First-principles data

We ran HSE06 on beta-Sn (-3.6% strain applied along the [100] axis) and found that its electronic DOS in a window of about ±0.2 eV centered on the Fermi energy is 0.401 states/eV per atom, its average electron speed at the Fermi level is 14.55 10⁵ m/s and its uniaxial tensile stress (negative in compression) is -1.558 GPa.
We ran r²SCAN on hexagonal Ti4ZnInN2 (titanium zinc indium nitride) in P-6m2 (-2% strain applied along the [1-100] axis) and found that its electronic DOS in a window of about ±0.2 eV centered on the Fermi energy is 0.459 states/eV per atom, its strain-induced change in total energy is 4.355 meV per atom and its uniaxial tensile stress (negative in compression) is -5.388 GPa.
When tetragonal intermetallic PdPb2 in I4/mcm (in the unit cell of PdIn2) is calculated with r²SCAN+SOC, the electronic DOS in a window of about ±0.2 eV centered on the Fermi energy is 0.441 states/eV per atom.
When rhombohedral intermetallic Lu2IrNi3 in R-3m is calculated with HSE06, the electronic DOS in a window of about ±0.2 eV centered on the Fermi energy is 0.516 states/eV per atom, the GH is 52.36 GPa, the E_Hill is 141.2 GPa, the C11 is 234.8 GPa, the C12 is 129.8 GPa and the C13 is 108.0 GPa.
We ran MS0 on tetragonal intermetallic TiMo2Cr in P4/mmm and found that its electronic DOS in a window of about ±0.2 eV centered on the Fermi energy is 0.770 states/eV per atom and its average electron speed at the Fermi level is 5.145 10⁵ m/s.
When rutile-type O2Ru is calculated with HSE06, the electronic DOS in a window of about ±0.2 eV centered on the Fermi energy is 0.193 states/eV per atom.
When trigonal intermetallic VTaNb in P3m1 is calculated with GGA-PBEsol, the electronic DOS in a window of about ±0.2 eV centered on the Fermi energy is 1.533 states/eV per atom, the average electron speed at the Fermi level is 3.015 10⁵ m/s, the GH is 45.96 GPa, the E_Hill is 127.6 GPa, the C11 is 243.4 GPa and the C12 is 166.4 GPa.
We ran PBEsol+SOC on trigonal C2LaNSc2 in P-3m1 and found that its electronic DOS in a window of about ±0.2 eV centered on the Fermi energy is 0.943 states/eV per atom.